formula  space group  theory  result
Au₂Ta₃  I4/mmm  r2SCAN  ρλ along the worst axis 21.2 ×10⁻¹⁶ Ω m²
Zn₁₁Zr₃  Immm  r2SCAN  CIELAB lightness L* 75; a* value 2; CIELAB b* 6; colour coordinate C* (CIELAB) 7
Sb₂S₃O₁₂  R3̄  r2SCAN  CBM effective mass 2.80 mₑ
InPd₁₄Te  P4/mmm  r2SCAN  bulk modulus B 170 GPa